Calculated properties

In-Zn-O in the amorphous phase (In:Zn at. ratio 1:1), In atom (bonded to 5 O; 2.83 Å from the defect) at interstitial H (charge +1; as a hydroxyl; nearest metals Zn at 2.5 Å, Zn at 2.6 Å, Zn at 2.6 Å, In at 2.6 Å and In at 2.8 Å)
functional: DFT (r2SCAN)
remark: such values missed their lab check, which had only other elements; a learned potential made the glass; the sign means little, as η is near 1
C_Q (e²qQ/h) of ¹¹⁵In: -252 MHz
quadrupolar asymmetry parameter ηQ: 0.98